Calculated properties

At the DFT-r2SCAN level, BiNbCa2O6 [R3, no. 146] shows an onset of strong absorption (10 per μm) of 3.360 eV, a reflectance at 589 nm of 16.04 %, a refractive index at 589 nm of 2.336, an extinction coefficient at 589 nm of 0.000, a refractive index at 193 nm of 1.855 and an extinction coefficient at 193 nm of 1.242.

At the DFT (LDA) level, LiCa2AgCl6 [R3] shows an onset of strong absorption (10 per μm) of 4.813 eV, a reflectance at 589 nm of 10.73 %, a refractive index at 589 nm of 1.974, an extinction coefficient at 589 nm of 0.000, a refractive index at 193 nm of 2.589 and an extinction coefficient at 193 nm of 0.786.

At the DFT-HSE06 level, CaCu2ZrS4 [I222] (at 3 GPa) shows an onset of strong absorption (10 per μm) of 2.257 eV, a reflectance at 589 nm of 29.66 %, a refractive index at 589 nm of 3.359, an extinction coefficient at 589 nm of 0.315, a refractive index at 193 nm of 2.171 and an extinction coefficient at 193 nm of 1.891.

According to DFT-HSE06, Pd2TiZrSi2 [R3m, no. 160] ((11-20) plane strained biaxially by +2.4%, remaining dimensions unchanged) has an onset of strong absorption (10 per μm) of 1.895 eV, a reflectance at 589 nm of 51.35 %, a refractive index at 589 nm of 5.608, an extinction coefficient at 589 nm of 1.561, a refractive index at 193 nm of 2.085 and an extinction coefficient at 193 nm of 2.286.

At the DFT-PBEsol level, TiLuNO2 [Imma, no. 74] shows an onset of strong absorption (10 per μm) of 1.643 eV, a reflectance at 589 nm of 30.56 %, a refractive index at 589 nm of 3.256, an extinction coefficient at 589 nm of 0.800, a refractive index at 193 nm of 2.454 and an extinction coefficient at 193 nm of 1.605.

According to DFT-r2SCAN, La3Cu3Sb4 [I-43d] (-0.75% biaxial strain in the (110) plane) has an onset of strong absorption (10 per μm) of 1.279 eV, a reflectance at 589 nm of 50.10 %, a refractive index at 589 nm of 4.341, an extinction coefficient at 589 nm of 2.504, a refractive index at 193 nm of 1.203 and an extinction coefficient at 193 nm of 2.165.

At the DFT-HSE06 level, chalcopyrite CdGeP2 [I-42d, no. 122] (under biaxial strain of +2.4% in the (110) plane) shows an onset of strong absorption (10 per μm) of 2.470 eV, a reflectance at 589 nm of 31.96 %, a refractive index at 589 nm of 3.591, an extinction coefficient at 589 nm of 0.190, a refractive index at 193 nm of 1.922 and an extinction coefficient at 193 nm of 2.446. Experimentally, unstrained CdGeP2 (chalcopyrite, I-42d) has a refractive index of 3.15 (at 10600 nm).

At the DFT-PBEsol level, TlRb2PO4 [Imm2, no. 44] (same cell size and shape as K2TlPO4) shows an onset of strong absorption (10 per μm) of 4.181 eV, a reflectance at 589 nm of 10.74 %, a refractive index at 589 nm of 1.975, an extinction coefficient at 589 nm of 0.000, a refractive index at 193 nm of 1.860 and an extinction coefficient at 193 nm of 1.065.